First-principles data

crystal & symmetry & theory & result \\
\hline
KCu$_{2}$P$_{2}$S$_{6}$ & C2/m & r²SCAN+rVV10 & computed band-gap energy 0.07 eV \\
Sc$_{2}$RhPt & P4/mmm & r²SCAN & position of the reflectivity dip 420 nm; reflectance at the local minimum of the reflection spectrum 24 % \\
Cu$_{3}$ZnAl$_{2}$ & Imma & r²SCAN & minimum Cu–Al interatomic distance 2.54 Å; minimum Cu–Zn interatomic distance 2.55 Å \\
ZrCo$_{2}$SiC & Cmcm & r²SCAN & largest magnetic moment from the spin density integrated over an atomic sphere 0.67 μB; energy of the lowest competing magnetic order relative to the lowest altermagnetic order -41 meV per magnetic atom \\
C$_{10}$H$_{20}$O$_{6}$ & P2$_{1}$ & r²SCAN+rVV10 & ⟨q$_{Bader}$⟩(C) 0.39 e; ⟨q$_{Bader}$⟩(H) 0.16 e; ⟨q$_{Bader}$⟩(O) -1.16 e \\
BiCrGeO$_{6}$ & P4$_{2}$nm & r²SCAN+U & C11 256 GPa; C12 173 GPa; C13 141 GPa; C33 450 GPa; C44 105 GPa; C66 208 GPa \\
Sc$_{3}$Rh$_{4}$P$_{4}$ & Immm & r²SCAN & ⟨q$_{Bader}$⟩(Sc) 1.62 e; ⟨q$_{Bader}$⟩(Rh) -0.45 e; ⟨q$_{Bader}$⟩(P) -0.77 e \\
Y$_{5}$GeSi$_{2}$ & I4/mcm & r²SCAN & ΔH$_{f}$ -0.77 eV atom⁻¹ \\
HgSnI$_{2}$ & R3m & r²SCAN + SOC & spin splitting of the valence band 0.00 meV; conduction-band spin splitting Δ$_{c}$ 0.00 meV \\
Ni$_{12}$ZnGa$_{3}$ & P4/mmm & r²SCAN & per-atom electron population of the occupied Ga(4p) states 2.5; Ga 4p-band center vs. E$_{F}$ (occupied states) -4.35 eV \\
La$_{3}$CuAg$_{2}$ & P4/mmm & r²SCAN & Fermi-level DOS projected onto La 5d orbitals (per eV per La atom) 1.02; Fermi-level DOS projected onto La 4f orbitals (per eV per La atom) 0.12; Fermi-level DOS projected onto Cu 3d orbitals (per eV per Cu atom) 0.13; Fermi-level DOS projected onto Ag 4d orbitals (per eV per Ag atom) 0.063 \\
Zr5Mn4Cu & P4/mmm & r²SCAN & density of states at the Fermi energy 0.76 per eV per atom \\